## β-Si3N4 (P63/m), B on Si's site next to a vacancy of N, on the N site with 3 Si neighbours at a mean 1.73 Å, net spin 0 μB at charge +2 and 1 μB at charge +1
HSE results
remark: one charge is never the lowest (negative U); such energies were too low in their lab check
vertical photoluminescence energy for electron capture at charge +2: 1.92 eV
vertical absorption energy for exciting a valence band electron to the defect at charge +2: 3.85 eV

## monoclinic HfO2, N(O)-Ta(Hf) associate, on the O site with 3 Hf neighbours at a mean 2.08 Å, net spin 1 μB at charge +3 and 0 μB at charge +2, in a metastable form at charge +2
DD-r2SCAN results
remark: one charge is never the lowest (negative U); the pair isn't bound at some charges; the host also self-traps holes; such values missed their lab check
vertical emission energy for radiative capture of a hole by the defect in charge state +2: 0.92 eV
vertical absorption energy for exciting a valence band electron to the defect at charge +3: 3.61 eV

## α-Al2O3, point defect N(O), net spin 0 μB at charge +1 and 1 μB at charge 0
DD-r2SCAN results
remark: the spin is unsure; a lower electronic state was found; such values missed their lab check
vertical photoluminescence energy for electron capture at charge +1: 2.63 eV
vertical absorption energy for exciting a valence band electron to the defect at charge +1: 7.52 eV

## wurtzite GaN (P63mc), Ca on Ga's site next to P on N's site, net spin 1 μB at charge +2 and 0 μB at charge +1, in a metastable form at charge +2
HSE results
remark: it has rearranged away from the named sites; one charge is never the lowest (negative U); such energies were too low in their lab check
vertical photoluminescence energy for electron capture at charge +2: 2.38 eV
vertical absorption energy for exciting a valence band electron to the defect at charge +2: 0.83 eV